MgPt5Zn2 (I4/mmm) by r2SCAN => colour CIELAB (L*) 84, colour CIELAB (a*) -1, colour CIELAB (b*) 1, colour CIELAB (C*) 2
Mg7Pd2In2 (Immm) by r2SCAN => colour CIELAB (L*) 86, colour CIELAB (a*) -3, colour CIELAB (b*) -6, colour CIELAB (C*) 6
MgNiPdAl (F-43m) by r2SCAN => colour CIELAB (L*) 74, colour CIELAB (a*) 3, colour CIELAB (b*) 2, colour CIELAB (C*) 4
CuAu6 (R-3m) by r2SCAN => colour CIELAB (L*) 87, colour CIELAB (a*) 3, colour CIELAB (b*) 16, colour CIELAB (C*) 16
YPt4In (F-43m) by r2SCAN => colour CIELAB (L*) 82, colour CIELAB (a*) -6, colour CIELAB (b*) 2, colour CIELAB (C*) 6
Sr2Cu4AsP3 (P-4m2) by r2SCAN => colour CIELAB (L*) 60, colour CIELAB (a*) 13, colour CIELAB (b*) -10, colour CIELAB (C*) 16
Nb3VRu (C2/m) by r2SCAN => colour CIELAB (L*) 83, colour CIELAB (a*) 0.00, colour CIELAB (b*) 3, colour CIELAB (C*) 4
Li2Ti2RhIrGa2 (P-4m2) by r2SCAN => colour CIELAB (L*) 79, colour CIELAB (a*) -1, colour CIELAB (b*) 2, colour CIELAB (C*) 3